Calculated properties

[hybrid DFT (HSE06)] tetragonal Ca1 Lu2 N1 Sb1 (P4/mmm, No. 123): density of states within about 0.2 eV of the Fermi level = 0.633 states/eV per atom
[DFT (r2SCAN)] tetragonal Mn2 Pd1 Pt1 (P4/mmm, No. 123) (remark: not the ground state): density = 11.37 g/cm³, mean distance to the nearest neighbour = 2.702 Å, lattice constant a = 4.213 Å, lattice constant c = 3.384 Å, mean distance from the Mn site to its 12 nearest neighbours = 2.794 Å
[DFT (PBEsol)] trigonal Li1 S2 Y1 (P-3m1, No. 164): volume = 20.0 Å³/atom
[DFT (LDA)] cubic Cs2 O6 Ru1 Sr1 (Fm-3m, No. 225): Poisson's ratio (Hill average) = 0.288, longitudinal speed of sound in a polycrystal = 5.051 km/s, transverse speed of sound in a polycrystal = 2.756 km/s, elastic Debye temperature = 365.1 K
[WC] Nb6VAl (Pm-3): density of states within about 0.2 eV of the Fermi level = 1.066 states/eV per atom
[PET-MAD-S 1.6 (machine-learned potential)] orthorhombic Ag1 Br3 Fr4 (Cmmm, No. 65) (remark: doubtful: it relaxed to a cell whose proportions differ from the given one's by over 8%): volume = 49.8 Å³/atom
[PET-OMat-S (machine-learned potential)] orthorhombic Ag1 Co2 Zr2 (Immm, No. 71): volume = 16.6 Å³/atom
[hybrid DFT (HSE06)] In4GeSb2Te (I-42m) (remark: doubtful: it includes the strain energy of another functional's geometry): formation energy = -0.22 eV/atom